Simulation summary

- Zn2InAl3O8 [Cm]: MACE-MPA-0 (machine-learned potential) θD from the mean sound velocity 568.7 K